Calculated properties

r2SCAN+rVV10 gives the (112) ZrPd$_{2}$ surface [I4/mmm] a surface energy of 2.02 J/m2.
DFT (r2SCAN) predicts that the (0001) surface of PrAgAl2 [R-3m] has a surface energy of 1.22 J/m2.
DFT (r2SCAN) predicts that the (101) surface of YZrGa3 [Cmcm] has a surface energy of 1.40 J/m2.
DFT (r2SCAN) predicts that the (111) surface of VMo3 [Fm-3m] has a surface energy of 3.38 J/m2.
DFT (r2SCAN) gives the (104) surface of dysprosium iron boride DyFe2B2 [No. 139] a surface energy of 2.18 J/m2.
DFT (r2SCAN) predicts that the (001) BaZr$_{2}$O$_{5}$ surface [C2/m] has a surface energy of 0.83 J/m2.
r2SCAN+rVV10 gives the (010) Cs$_{2}$Mg$_{3}$Te$_{4}$ surface [Ibam] a surface energy of 0.36 J/m2.
r2SCAN+rVV10 predicts that the (102) AgCuZnGeTe$_{4}$ surface [I$\bar{4}$] has a surface energy of 0.45 J/m2.
DFT (r2SCAN) gives the (31-2) surface of HfTi4N4 [C2/m] a surface energy of 1.62 J/m2.
r2SCAN+rVV10 gives the (061) Ba$_{2}$YGaTe$_{5}$ surface [Cmc2$_{1}$] (remark: perhaps lowered by a distortion) a surface energy of 0.59 J/m2.
DFT (r2SCAN) predicts that the (111) surface of Ca2BiO4 [Pbam] has a surface energy of 0.69 J/m2.
DFT (r2SCAN) gives the (11$\bar{2}$0) ErMgTl surface [P$\bar{6}$2m] a surface energy of 1.12 J/m2.
DFT (r2SCAN) predicts that the (211) surface of Be2PbSiAs4 [I-4] has a surface energy of 0.77 J/m2.
DFT (r2SCAN) predicts that the (105) surface of La5Bi4Se [Immm] has a surface energy of 0.50 J/m2.
DFT (r2SCAN) predicts that the (101) LiSc$_{3}$O$_{4}$ surface [I4/mmm] has a surface energy of 1.48 J/m2.
DFT (r2SCAN) predicts that the (110) Hf$_{5}$Te$_{4}$ surface [I4/m] has a surface energy of 0.53 J/m2.
DFT (r2SCAN) gives the (100) CaPdBi$_{2}$ surface [P4/nmm] (remark: perhaps lowered by a distortion) a surface energy of 0.56 J/m2.
DFT (r2SCAN) predicts that the (113) surface of Ti2Ge3Si [Amm2] has a surface energy of 1.28 J/m2.
DFT (r2SCAN) gives the (10$\bar{3}$) Zr$_{6}$Co$_{2}$N surface [P2$_{1}$/c] (spin-restricted) a surface energy of 1.91 J/m2.
DFT (r2SCAN) gives the (10$\bar{1}$3) BaCa$_{2}$O$_{3}$ surface [P$\bar{3}$m1] a surface energy of 0.65 J/m2.
DFT (r2SCAN) gives the (001) scheelite-type CaZnF$_{4}$ surface a surface energy of 0.60 J/m2.
DFT (r2SCAN) predicts that the (331) L21 Co$_{2}$ZnGe surface has a surface energy of 1.68 J/m2.
r2SCAN+D4 predicts that the (0001) surface of Bi8Te3 [R-3m] has a surface energy of 0.19 J/m2.
r2SCAN+rVV10 predicts that the (332) La$_{2}$Rh$_{3}$Bi$_{2}$ surface [I2$_{1}$3] has a surface energy of 1.10 J/m2.
r2SCAN+rVV10 predicts that the (001) As$_{16}$S$_{17}$ surface [P1] has a surface energy of 0.15 J/m2.
DFT (r2SCAN) predicts that the (101) dirubidium pentafluoroaluminate surface [P4/mmm] has a surface energy of 0.36 J/m2.
DFT (r2SCAN) predicts that the (10$\bar{1}$) CdSnGeSbP surface [P1] has a surface energy of 0.43 J/m2.
DFT (r2SCAN) gives the (105) MgNiAl$_{3}$ surface [P4/mmm] (spin-restricted) a surface energy of 1.11 J/m2.
r2SCAN+rVV10 predicts that the (100) MgZnTe$_{2}$ surface [I$\bar{4}$2d] has a surface energy of 0.55 J/m2.
r2SCAN+rVV10 predicts that the (100) LaCu$_{2}$In$_{2}$ surface [P4/nmm] has a surface energy of 1.30 J/m2.
DFT (r2SCAN) predicts that the (001) gadolinium orthogallate surface [Pnma] has a surface energy of 1.49 J/m2.
DFT (r2SCAN) gives the (01$\bar{1}$8) rhombohedral lanthanum aluminium oxide surface [R$\bar{3}$c] a surface energy of 1.59 J/m2.